First-principles data

gaseous PH2F, name: fluorophosphine; binary-encounter-Bethe (BEB) theory on Hartree-Fock orbitals with an ωB97M-V threshold (remark: not checked against measurements); total electron ionization cross section at 100 eV: 4.70 Å²; total electron ionization cross section at 200 eV: 3.84 Å²; total electron ionization cross section at 500 eV: 2.32 Å²; total electron ionization cross section at 1000 eV: 1.42 Å²
gaseous GeH3(OH), name: hydroxygermane; binary-encounter-Bethe (BEB) theory on Hartree-Fock orbitals with an ωB97M-V threshold (remark: not checked against measurements); total electron ionization cross section at 100 eV: 5.89 Å²; total electron ionization cross section at 200 eV: 4.67 Å²; total electron ionization cross section at 500 eV: 2.74 Å²; total electron ionization cross section at 1000 eV: 1.66 Å²
gaseous ScOBr, name: bromooxoscandium; binary-encounter-Bethe (BEB) theory on Hartree-Fock orbitals with an ωB97M-V threshold (remark: not checked against measurements; Hartree-Fock's electronic state may differ from DFT's); total electron ionization cross section at 100 eV: 9.02 Å²; total electron ionization cross section at 200 eV: 7.12 Å²; total electron ionization cross section at 500 eV: 4.19 Å²; total electron ionization cross section at 1000 eV: 2.54 Å²
gaseous SOBr2, name: thionyl bromide; binary-encounter-Bethe (BEB) theory on Hartree-Fock orbitals with an ωB97M-V threshold (remark: not checked against measurements); total electron ionization cross section at 100 eV: 11.0 Å²; total electron ionization cross section at 200 eV: 8.60 Å²; total electron ionization cross section at 500 eV: 4.98 Å²; total electron ionization cross section at 1000 eV: 3.00 Å²